{"compound": "a-SiO₂ with a surface OH coverage of 4.1 per nm²", "system": "reaction O-H* + Hf(OtBu)4 → O-Hf(OtBu)3* + tBuOH (Hf(OtBu)4 = tetrakis(tert-butoxo)hafnium) at a full inhibitor layer of bis(dimethylamino)dimethylsilane (bound by SiMe2(NMe2)2 + H* → SiC4H12N* + C2H7N; 2.1 per nm²), cell footprint 1.45 nm², gas pressure set to 10 Pa", "method": "transition-state theory on optB88-vdW//r2SCAN+rVV10", "remark": "not checked against measurements; crowded by its periodic images; one patch of a glass that a learned potential made; the slab has a lower form; with estimated vibrations", "base-10 logarithm of the per-site net rate in s⁻¹ at 150 °C, assuming no competing reactions": -9.6, "base-10 logarithm of the per-site net rate in s⁻¹ at 250 °C, assuming no competing reactions": -9.0, "base-10 logarithm of the per-site net rate in s⁻¹ at 350 °C, assuming no competing reactions": -8.5}
{"compound": "amorphous Si3N4 with 4.3 NH2 and 4.3 NH per nm²", "system": "reaction RuO4 → RuO4* (in which the surface's Si-N bond parts) at a full inhibitor layer of benzenethiol (bound by PhSH + NH2* → C6H5S* + NH3; 3.4 per nm²), less one molecule per cell,, 1.16 nm² cell, gas at 10 Pa", "method": "transition-state theory on rev-vdW-DF2//r2SCAN+rVV10", "remark": "not checked against measurements; a higher saddle may lie on the way; from a constrained structure, not a true saddle; its edge-sharing tetrahedra may be unusually reactive; one patch of a glass that a learned potential made; other bonds change too; the product can fall back, so it assumes a further step that takes 1 s; the slab has a lower form; with estimated vibrations", "base-10 logarithm of the per-site net rate in s⁻¹ at 150 °C, assuming no competing reactions": -27.0, "base-10 logarithm of the per-site net rate in s⁻¹ at 250 °C, assuming no competing reactions": -21.9, "base-10 logarithm of the per-site net rate in s⁻¹ at 350 °C, assuming no competing reactions": -20.1}
{"compound": "amorphous HfO2 with 6.7 OH per nm²", "system": "reaction OH* + triazole → C2H2N3* + H2O (triazole = 1,2,4-triazole), 1.19 nm² cell, gas at 10 Pa", "method": "transition-state theory on ωB97M-V//r2SCAN+rVV10", "remark": "r2SCAN+rVV10 missed its lab check on sticking probabilities; a lower path may exist; one patch of a glass that a learned potential made", "base-10 logarithm of the per-site net rate in s⁻¹ at 150 °C, assuming no competing reactions": 0.5, "base-10 logarithm of the per-site net rate in s⁻¹ at 250 °C, assuming no competing reactions": 3.5, "base-10 logarithm of the per-site net rate in s⁻¹ at 350 °C, assuming no competing reactions": 4.2, "base-10 logarithm of the per-site net rate in s⁻¹ at 450 °C, assuming no competing reactions": 4.1}
{"compound": "bare Ru(0001)", "system": "reaction [C6H17N2Si]* + RuCp2 → C5H5* + [C6H17N2Si]Ru(C5H5)* (RuCp2 = bis(cyclopentadienyl)ruthenium) at a full inhibitor layer of bis(dimethylamino)dimethylsilane (bound by SiMe2(NMe2)2 → SiC6H17N2* + ½ H2; 1.9 per nm²), less one molecule per cell,, 1.57 nm² cell, gas at 10 Pa", "method": "transition-state theory on r2SCAN+rVV10", "remark": "not checked against measurements; from a constrained structure, not a true saddle; the product can fall back, so it assumes a further step that takes 1 s; with estimated vibrations", "base-10 logarithm of the per-site net rate in s⁻¹ at 150 °C, assuming no competing reactions": -13.7, "base-10 logarithm of the per-site net rate in s⁻¹ at 250 °C, assuming no competing reactions": -13.7, "base-10 logarithm of the per-site net rate in s⁻¹ at 350 °C, assuming no competing reactions": -13.6}
{"compound": "clean copper (111) surface", "system": "reaction Hf(NMe2)4 → Hf(NMe2)3* + NMe2* (Hf(NMe2)4 = tetrakis(dimethylamido)hafnium) at a full inhibitor layer of thiophene (bound by thiophene → C4H3S* + ½ H2; 4.7 per nm²), less one molecule per cell,, cell footprint 1.48 nm², gas pressure set to 10 Pa", "method": "transition-state theory on rev-vdW-DF2//r2SCAN+rVV10", "remark": "not checked against measurements; a surface atom is drawn up, over an unknown barrier; an unconfirmed saddle; the inhibitors move aside, over an unknown barrier; the product can fall back, so it assumes a further step that takes 1 s; with estimated vibrations", "base-10 logarithm of the per-site net rate in s⁻¹ at 150 °C, assuming no competing reactions": -33.6, "base-10 logarithm of the per-site net rate in s⁻¹ at 250 °C, assuming no competing reactions": -30.7, "base-10 logarithm of the per-site net rate in s⁻¹ at 350 °C, assuming no competing reactions": -28.7}
{"compound": "clean (100) surface of TiN", "system": "reaction Ru(EtCp)2 → C14H17Ru* + H* (by C-H scission, on the surface's metal atoms; Ru(EtCp)2 = bis(ethylcyclopentadienyl)ruthenium) at a full inhibitor layer of pivalic acid (bound by tBuCOOH → C5H9O2* + ½ H2; 3.9 per nm²), cell footprint 1.78 nm², gas pressure set to 10 Pa", "method": "transition-state theory on r2SCAN+rVV10", "remark": "not checked against measurements; from a constrained structure, not a true saddle; its electronic state is in doubt; the final products' energy is unknown; the reference layer relaxed to a lower form; with estimated vibrations", "base-10 logarithm of the per-site net rate in s⁻¹ at 150 °C, assuming no competing reactions": -30.0, "base-10 logarithm of the per-site net rate in s⁻¹ at 250 °C, assuming no competing reactions": -24.4, "base-10 logarithm of the per-site net rate in s⁻¹ at 350 °C, assuming no competing reactions": -20.6}
{"compound": "clean cobalt (0001) surface", "system": "reaction Hf(NMe2)4 → C8H23HfN4* + H* (by C-H scission; Hf(NMe2)4 = tetrakis(dimethylamido)hafnium) at a full inhibitor layer of ethanol (bound by EtOH → C2H5O* + ½ H2; 5.4 per nm²), cell footprint 1.47 nm², gas pressure set to 10 Pa", "method": "transition-state theory on r2SCAN+rVV10", "remark": "not checked against measurements; an unconfirmed saddle; assumes that the H is carried off; the inhibitors move aside, over an unknown barrier; with estimated vibrations", "base-10 logarithm of the per-site net rate in s⁻¹ at 150 °C, assuming no competing reactions": -18.9, "base-10 logarithm of the per-site net rate in s⁻¹ at 250 °C, assuming no competing reactions": -16.3, "base-10 logarithm of the per-site net rate in s⁻¹ at 350 °C, assuming no competing reactions": -14.5}
{"compound": "clean molybdenum (110) surface", "system": "reaction MoCl5 → MoCl4* + Cl* at a full inhibitor layer of benzotriazole (bound by benzotriazole → C6H5N3*; 2.0 per nm²), less one molecule per cell,, cell footprint 1.54 nm², gas pressure set to 10 Pa", "method": "transition-state theory on optB88-vdW//r2SCAN+rVV10", "remark": "not checked against measurements; an upper limit; other bonds change too; with estimated vibrations", "base-10 logarithm of the per-site net rate in s⁻¹ at 250 °C, assuming no competing reactions": 4.1, "base-10 logarithm of the per-site net rate in s⁻¹ at 400 °C, assuming no competing reactions": 4.1, "base-10 logarithm of the per-site net rate in s⁻¹ at 550 °C, assuming no competing reactions": 4.0}
{"compound": "clean tungsten (110) surface", "system": "reaction Hf(NEtMe)4 → C12H31HfN4* + H* (by C-H scission; Hf(NEtMe)4 = tetrakis(ethylmethylamido)hafnium) at a full inhibitor layer of acetic acid (bound by AcOH → C2H3O2* + ½ H2; 7.4 per nm²), less one molecule per cell,, cell footprint 1.48 nm², gas pressure set to 10 Pa", "method": "transition-state theory on optB88-vdW//r2SCAN+rVV10", "remark": "not checked against measurements; an unconfirmed saddle; assumes that the H is carried off; with estimated vibrations", "base-10 logarithm of the per-site net rate in s⁻¹ at 150 °C, assuming no competing reactions": -21.3, "base-10 logarithm of the per-site net rate in s⁻¹ at 250 °C, assuming no competing reactions": -18.6, "base-10 logarithm of the per-site net rate in s⁻¹ at 350 °C, assuming no competing reactions": -16.8}
{"compound": "a-Al₂O₃ with a surface OH coverage of 7.2 per nm²", "system": "reaction [C6H6N]* + MoO2Cl2 → Cl* + [C6H6N]MoO2Cl at a full inhibitor layer of aniline (bound by aniline + OH* → C6H6N* + H2O; 4.5 per nm²), cell footprint 1.11 nm², gas pressure set to 10 Pa", "method": "transition-state theory on r2SCAN+rVV10", "remark": "not checked against measurements; from a constrained structure, not a true saddle; one patch of a glass that a learned potential made; the constraint may raise the top; the slab has a lower form; with estimated vibrations", "base-10 logarithm of the per-site net rate in s⁻¹ at 250 °C, assuming no competing reactions": -11.2, "base-10 logarithm of the per-site net rate in s⁻¹ at 400 °C, assuming no competing reactions": -8.8, "base-10 logarithm of the per-site net rate in s⁻¹ at 550 °C, assuming no competing reactions": -7.2}
{"compound": "hydroxylated m-ZrO₂(-111) with 4.5 bridging OH/nm²", "system": "reaction Zr(NMe2)4 → Zr(NMe2)3* + NMe2* (Zr(NMe2)4 = tetrakis(dimethylamido)zirconium) at a full inhibitor layer of bis(dimethylamino)dimethylsilane (bound by SiMe2(NMe2)2 + H* → SiC4H12N* + C2H7N; 2.3 per nm²), cell footprint 1.33 nm², gas pressure set to 10 Pa", "method": "transition-state theory on optB88-vdW//r2SCAN+rVV10", "remark": "not checked against measurements; from a constrained structure, not a true saddle; the final products' energy is unknown; the reference layer relaxed to a lower form; with estimated vibrations", "base-10 logarithm of the per-site net rate in s⁻¹ at 150 °C, assuming no competing reactions": -66.5, "base-10 logarithm of the per-site net rate in s⁻¹ at 250 °C, assuming no competing reactions": -55.3, "base-10 logarithm of the per-site net rate in s⁻¹ at 350 °C, assuming no competing reactions": -47.8}
{"compound": "(3 NH₂ + 1 NH₃) per 4 top Al atoms on AlN(0001)", "system": "reaction N-H* + Ru(PhEt)(Et-chd) → N-Ru(PhEt)(Et-chd·H)* (Ru(PhEt)(Et-chd) = (1-ethyl-1,4-cyclohexadiene)(ethylbenzene)ruthenium), cell footprint 1.00 nm², gas pressure set to 10 Pa", "method": "transition-state theory on optB88-vdW//r2SCAN+rVV10", "remark": "r2SCAN+rVV10 missed its lab check on sticking probabilities; a lower path may exist; crowded by its periodic images; includes a surface proton's move; the polar slab has an unscreened field; the product can fall back, so it assumes a further step that takes 1 s; with estimated vibrations", "base-10 logarithm of the per-site net rate in s⁻¹ at 150 °C, assuming no competing reactions": -34.0, "base-10 logarithm of the per-site net rate in s⁻¹ at 250 °C, assuming no competing reactions": -30.7, "base-10 logarithm of the per-site net rate in s⁻¹ at 350 °C, assuming no competing reactions": -28.5, "base-10 logarithm of the per-site net rate in s⁻¹ at 450 °C, assuming no competing reactions": -26.9}